According to vdW-DF2, Cs at the Ba position (Cs$_{Ba}$) (site 1 of 2) in orthorhombic Ba$_{2}$SrTi$_{3}$O$_{9}$ (Amm2) (1 of 4 replaced) (remark: doubtful) has a net spin moment of the cell of 0.000 μB and a largest spin moment on one atom of 0.000 μB.
At the GGA-PBE level, monoclinic MoV$_{3}$O$_{8}$ (Cm) shows a lattice constant a of 12.21 Å, a lattice constant b of 3.797 Å, a lattice constant c of 6.495 Å, a density of 4.338 g/cm³, a mean distance to the nearest neighbour of 1.846 Å and a β of the conventional cell of 106.8 °.
At the r²SCAN level, O3-type NaCrO$_{2}$ (remark: not the ground state) shows a largest spin moment on one atom of 2.894 μB.
According to GGA-PBE, a neutral Si-on-Ge antisite (6-fold site) in SnGe4SiN8 (C2/m) (28-atom cell) has a mean outward shift of the defect site's first shell of neighbours of -0.069 Å and a largest shift of a host atom of 0.076 Å.
At the GGA-PBEsol level, a neutral P vacancy defect (Vac$_{P}$) (site 2 of 4) in triclinic In$_{3}$GaP$_{4}$ (P1) (32-atom supercell, referenced to the pure elements) shows a formation energy of 2.4 eV.
At the PBE+D3(BJ) level, Nb at the Hf position (Nb$_{Hf}$) in CdI2-type HfSe$_{2}$ (1 of 9 replaced) shows a lattice constant a of 3.683 Å, a lattice constant c of 6.124 Å, a mean distance from the doped site to its 6 nearest neighbours of 2.620 Å and a change in volume per atom of -2.419 %.
According to PET-OMat-S (machine-learned potential), a (010) slab of orthorhombic TiSi (Cmmm) (thickness t = 16.7 Å) has a surface energy of 1.0 J/m².
According to DFT-LDA, a neutral Si vacancy defect (Vac$_{Si}$) in tetragonal SnSiO$_{4}$ (P-42$_{1}$m) (24-atom supercell, referenced to the pure elements) (remark: doubtful: it includes the strain energy of another functional's geometry) has a formation energy of 14.1 eV.